First-principles data

formula, symmetry, case, functional, remark, result
Sc₃P₂, P4/m, "biaxial ε∥ = -1.5%, (001) plane", GGA-PBEsol, -, density of states within about 0.4 eV of the Fermi level 0.833 states/eV per atom
NiCuAl₂, Cmmm, -, GGA-PBE, -, density of states within about 0.4 eV of the Fermi level 0.320 states/eV per atom
Al2NAs, P3m1, -, r²SCAN, -, density of states within about 0.4 eV of the Fermi level 0.216 states/eV per atom
WMo₂ReS₈, P-6m2, "biaxial ε∥ = +2.4%, (0001) plane", r²SCAN, -, density of states within about 0.4 eV of the Fermi level 0.256 states/eV per atom
MoNbN₂, P3m1, at p = 10 GPa, GGA-PBEsol, -, density of states within about 0.4 eV of the Fermi level 0.404 states/eV per atom
Mg₁₄AgSb, P-6m2, uniaxial strain ε = -1% along [0001], GGA-PBEsol, -, "density of states within about 0.4 eV of the Fermi level 0.390 states/eV per atom; energy relative to the unstrained cell 0.552 meV/atom; uniaxial stress, positive in tension -0.785 GPa"
ordered Ta₀.₅Nb₀.₅C, P3m1, same cell size and shape as TaNbN₂, r²SCAN, -, density of states within about 0.4 eV of the Fermi level 0.456 states/eV per atom
WTaSi₄, Pmma, -, r²SCAN, -, density of states within about 0.4 eV of the Fermi level 0.470 states/eV per atom
ordered Sn₀.₅Si₀.₅Ge₄C, Cm, -, GGA-PBEsol, -, density of states within about 0.4 eV of the Fermi level 0.104 states/eV per atom
WCo₃, Pmmm, spin-unpolarized, r²SCAN, -, density of states within about 0.4 eV of the Fermi level 1.259 states/eV per atom
orthorhombic Ba₂LaCu₃O₇, -, "biaxially strained by +3% in the (001) plane, cell otherwise fixed", GGA-PBEsol, doubtful, density of states within about 0.4 eV of the Fermi level 0.412 states/eV per atom; energy relative to the unstrained cell 22.34 meV/atom
ordered MnGa₀.₅Al₀.₅, Pmmm, spin-unpolarized, GGA-PBE, -, density of states within about 0.4 eV of the Fermi level 1.797 states/eV per atom; energy relative to the ferromagnetic start 464.7 meV per Mn atom
Hf₂Ti₅N₇, Immm, "biaxial ε∥ = -3.6%, (001) plane", GGA-PBEsol, -, "density of states within about 0.4 eV of the Fermi level 0.364 states/eV per atom; energy relative to the unstrained cell 51.27 meV/atom; mean in-plane stress, positive in tension -23.95 GPa"
NbWO4, Pmn21, +4.5% shear strain between [100] and [001], r2SCAN+rVV10, -, density of states within about 0.4 eV of the Fermi level 0.393 states/eV per atom
HfWO₄, Pmn2₁, "biaxial ε∥ = +2.4%, (001) plane", DFT-LDA, -, density of states within about 0.4 eV of the Fermi level 0.420 states/eV per atom
Mg₂ScV, Pmmm, ferromagnetic (100) planes stacked antiferromagnetically, GGA-PBE, -, density of states within about 0.4 eV of the Fermi level 0.887 states/eV per atom; largest spin moment on one atom 2.506 μB; energy relative to the ferromagnetic start -90.67 meV per V atom